DFT results

hexagonal AlBBaF2O3 [P6_3/m, No. 176], neutral antisite Al on the Ba sublattice, 48-atom simulation cell by HSE06 -> average outward movement of the atoms coordinating the defect site 0.004 Å, greatest distance moved by any host atom 0.694 Å
cubic Co7Ge6Ti4 [Im-3m, No. 229], neutral vacant Co site (6-fold site), 34-atom simulation cell by r2SCAN -> density of states N(E) averaged over approximately E_F ± 0.4 eV 0.756 states/eV per atom
monoclinic Cu2La3Ni7 [C2/m, No. 12], Ag-on-Ni substitution (6-fold site), 1 out of 21 by r2SCAN+rVV10 (remark: doubtful: it includes the strain energy of another functional's geometry) -> ΔE_sub 0.64 eV
Ag2HfCl6 [P-31m], sheet, 1 layer by LDA -> conduction band minimum below the vacuum level 4.70 eV
(001)-oriented monoclinic ordered Ga0.5Al0.5P surface [P2/m, No. 10], t_film = 19.4 Å by HSE06 -> conduction band minimum below the vacuum level 3.79 eV
orthorhombic Al2GaIn2N5 [F222, No. 22] by PET-MAD-S 1.6 (machine-learned potential) -> cell volume per atom 12.5 Å^3/atom
(10-10)-oriented hexagonal La3NiPt2Sn3 surface [P-62m, No. 189], t_film = 19.7 Å by HSEsol (remark: doubtful: it includes the strain energy of another functional's geometry) -> E_surf 1.26 J m⁻²
CsBiNb2O7 [Pmc21], neutral O interstitial, 44-atom cell by r2SCAN -> greatest distance moved by any host atom 0.638 Å
tetragonal Cl6K2Nb [P4/mnc, No. 128] by PBEsol -> density of states N(E) averaged over approximately E_F ± 0.4 eV 0.768 states/eV per atom
monoclinic Co3In3Ni4 [P2/m, No. 10] by PBEsol+DMFT -> largest long-lived d-shell local moment in the paramagnetic state 1.766 μB, largest instantaneous d-shell magnetic moment 1.934 μB
monoclinic Cu2O5Ru [C2/m, No. 12], neutral vacant Cu site (5-fold site), 32-atom supercell, referenced to the pure elements by SevenNet-0 (machine-learned potential) -> formation energy E_f 1.10 eV
(001)-oriented monoclinic LaO3Ti surface [C2/m, No. 12], t_film = 17.5 Å by HSE06 -> conduction band minimum below the vacuum level 2.58 eV
Ti6RuFe [I4/mmm] by N12 -> calculated band-gap energy 0.00 eV
monoclinic MoS3Se5W2Zr [Pm, No. 6] by HSE06+D3(BJ) (remark: doubtful: it includes the strain energy of another functional's geometry) -> E_form -0.86 eV atom⁻¹
(10-10)-oriented rhombohedral AcHO surface [R-3m, No. 166], t_film = 6.0 Å by LDA (remark: doubtful: it includes the strain energy of another functional's geometry) -> E_surf 1.22 J m⁻²
(100)-oriented tetragonal CuIr2Ta surface [I4/mmm, No. 139], t_film = 7.9 Å by PBEsol -> E_surf 3.11 J m⁻²